DFT results

DFT-r2SCAN gives B substituting for Si (next to 2 Ge and 2 Si) in Ge2Si (C2) (1 in 16) an a-axis length of 8.234 Å, a b-axis length of 8.199 Å, a c-axis length of 7.004 Å, a ⟨d⟩ from the doped site to its 4 NNs of 2.130 Å and an atomic volume change ΔΩ/Ω<sub>0</sub> of -1.393 %.
DFT-r2SCAN gives MoO3 (P1) an a-axis length of 5.334 Å, a b-axis length of 5.343 Å and a c-axis length of 7.829 Å.
DFT-r2SCAN gives Zr<sub>3</sub>InC (Pm-3m, #221) an a-axis length of 4.567 Å.
DFT-r2SCAN gives a bromine atom occupying a carbon lattice site (4-fold site) in Al<sub>8</sub>C<sub>3</sub>N<sub>4</sub> (R-3m, #166) (1 in 9) an a-axis length of 3.245 Å, a c-axis length of 55.89 Å, a ⟨d⟩ from the doped site to its 4 NNs of 2.474 Å and an atomic volume change ΔΩ/Ω<sub>0</sub> of 2.986 %.
DFT-r2SCAN gives GeSi<sub>3</sub>C<sub>3</sub>Sn (Pm, #6) an a-axis length of 5.661 Å, a b-axis length of 3.353 Å and a c-axis length of 5.882 Å.
DFT-PBEsol predicts that Y substituting for Gd in GdCoC (P42/mmc) (12.5% Y) has an a-axis length of 3.584 Å, a c-axis length of 6.957 Å, a ⟨d⟩ from the doped site to its 4 NNs of 2.487 Å and an atomic volume change ΔΩ/Ω<sub>0</sub> of -0.233 %.
DFT-r2SCAN gives Al substituting for Sn in Au2Cu2Sn (P4/mbm) (1 in 6) an a-axis length of 6.903 Å, a c-axis length of 3.394 Å, a ⟨d⟩ from the doped site to its 4 NNs of 2.684 Å and an atomic volume change ΔΩ/Ω<sub>0</sub> of -1.463 %.
DFT-r2SCAN gives RbKCuAs (P2<sub>1</sub>/m, #11) an a-axis length of 6.126 Å, a b-axis length of 5.945 Å and a c-axis length of 6.751 Å.
DFT-r2SCAN gives a lithium atom occupying a zinc lattice site in Pt<sub>9</sub>CuZn<sub>2</sub> (P4/mmm, #123) (1 in 8) an a-axis length of 3.879 Å, a c-axis length of 11.65 Å, a ⟨d⟩ from the doped site to its 12 NNs of 2.740 Å and an atomic volume change ΔΩ/Ω<sub>0</sub> of -0.283 %.
DFT-r2SCAN gives ZnInNO (Pmc2<sub>1</sub>, #26) an a-axis length of 3.456 Å, a b-axis length of 5.817 Å, a c-axis length of 5.468 Å, a crystal density of 6.351 g/cm3, an average nearest-neighbor distance of 2.035 Å and an average bond length from N to its 4 closest atoms of 2.055 Å.
DFT-r2SCAN gives Zr<sub>2</sub>AuC (Cmcm, #63) an a-axis length of 3.277 Å, a b-axis length of 17.31 Å, a c-axis length of 4.697 Å, a crystal density of 9.758 g/cm3, an average nearest-neighbor distance of 2.423 Å and a smallest interatomic separation of 2.294 Å.
DFT-r2SCAN predicts that a gallium atom occupying an indium lattice site in InSeS (P2<sub>1</sub>/c, #14) (1 in 8) has an a-axis length of 5.446 Å, a b-axis length of 8.635 Å, a c-axis length of 6.646 Å, a ⟨d⟩ from the doped site to its 5 NNs of 2.473 Å and an atomic volume change ΔΩ/Ω<sub>0</sub> of -1.942 %.
DFT-PBEsol predicts that hafnium silicon telluride (HfSiTe) (P4/nmm, #129) has an a-axis length of 3.643 Å, a c-axis length of 9.462 Å, a crystal density of 8.839 g/cm3, an average nearest-neighbor distance of 2.746 Å and an average bond length from Te to its 5 closest atoms of 3.040 Å. Experimentally, HfSiTe (P4/nmm) has a = 3.67, c = 9.73 Å and a density of 8.47 g/cm³ (calculated from lattice parameters).
DFT-r2SCAN gives a lutetium atom occupying a vanadium lattice site in rutile vanadium dioxide (P4<sub>2</sub>/mnm, #136) (1 in 8) an a-axis length of 4.573 Å, a c-axis length of 2.919 Å, a ⟨d⟩ from the doped site to its 6 NNs of 2.156 Å and an atomic volume change ΔΩ/Ω<sub>0</sub> of 4.635 %.
DFT-PBEsol predicts that Sc substituting for Hg in HgTe (P3221) (1 in 12) has an a-axis length of 4.403 Å, a c-axis length of 10.41 Å, a ⟨d⟩ from the doped site to its 2 NNs of 2.860 Å and an atomic volume change ΔΩ/Ω<sub>0</sub> of -2.070 %.
DFT-r2SCAN predicts that MoPd<sub>2</sub>Ge<sub>3</sub> (Pmc2<sub>1</sub>, #26) has an a-axis length of 3.557 Å, a b-axis length of 9.416 Å and a c-axis length of 5.658 Å.